formula & system & functional & B–F distance (bond formed in the reaction) [Å] & Mayer bond index of the B-F bond that the reaction creates \\
\hline
first-order saddle point on the gas-phase ligand-exchange pathway from MoOF$_{4}$ + BCl$_{3}$ to MoOClF$_{3}$ + BCl$_{2}$F & reaction step 1 of 2 on the singlet potential energy surface & ωB97X-D3(BJ) & 1.81 & 0.39 \\